Simulation summary

crystal  case  method  remark  isotropic ¹³C hyperfine coupling a [MHz]  axial ¹³C hyperfine coupling b (A∥ = a + 2b) [MHz]
3C-SiC  C vacancy adjacent to H in an interstitial position, 3C polytype, charge 0, spin 1/2, about C2v symmetry, nucleus: C with 4 Si at 1.87 to 1.89 Å, 1.87 Å from the atom with the most spin, mean of 4 alike  r²SCAN on HSE06 geometries  in a test radical the isotropic part was over 25% off the all-electron value  9.24  2.11